DFT results

Crystal  Space group  Method  Largest atomic magnetic moment [μ_B]  μ_0M_s [T]  Energy by which FM order is favored over the best competing order [meV per magnetic atom]
PtFe2Br8  C2/m  r2SCAN+U+rVV10  3.83  0.00  -12